Simulation summary

- SrCd₂Sb₂ [P3̄m1, No. 164], temperature: 300, doping: 20: scattering in proportion to the density of states in r2SCAN with spin-orbit coupling Seebeck coefficient α with DOS-proportional scattering at an n-type carrier density of 10²⁰ cm⁻³ and 300 K -29 μV K⁻¹, Seebeck coefficient α at 300 K for 10²⁰ cm⁻³ hole doping with relaxation time τ ∝ 1/DOS 48 μV K⁻¹
- DyCu3S3 [R-3], temperature: 300, doping: 20: scattering in proportion to the density of states in r2SCAN Seebeck coefficient α with DOS-proportional scattering at an n-type carrier density of 10²⁰ cm⁻³ and 300 K -141 μV K⁻¹, Seebeck coefficient α at 300 K for 10²⁰ cm⁻³ hole doping with relaxation time τ ∝ 1/DOS 85 μV K⁻¹
- KZnAs [P63/mmc], temperature: 300, doping: 20: scattering in proportion to the density of states in r2SCAN with spin-orbit coupling Seebeck coefficient α with DOS-proportional scattering at an n-type carrier density of 10²⁰ cm⁻³ and 300 K 4 μV K⁻¹, Seebeck coefficient α at 300 K for 10²⁰ cm⁻³ hole doping with relaxation time τ ∝ 1/DOS 11 μV K⁻¹
- Ga₂GeSe [I4̄2d, No. 122], temperature: 300, doping: 20: scattering in proportion to the density of states in r2SCAN with spin-orbit coupling Seebeck coefficient α with DOS-proportional scattering at an n-type carrier density of 10²⁰ cm⁻³ and 300 K 30 μV K⁻¹, Seebeck coefficient α at 300 K for 10²⁰ cm⁻³ hole doping with relaxation time τ ∝ 1/DOS 76 μV K⁻¹